DFT results

- chlorine-terminated Si(110) surface, reaction GeH4(g) + Cl* → H* + GeH3Cl(g) (exchange with a surface group; the two bonds swap partners) at a surface Si atom, 1.25 nm² cell: r2SCAN+rVV10 (remark: includes the strain of a crowded layer) TS distance between the H and Si atoms that become bonded 1.61 Å, TS distance between the Ge and Cl atoms that become bonded 2.42 Å, R(H-Ge) in the transition-state geometry, bond broken 2.02 Å, R(Si-Cl) in the transition-state geometry, bond broken 2.21 Å, lower bound on the TS imaginary frequency 245 cm⁻¹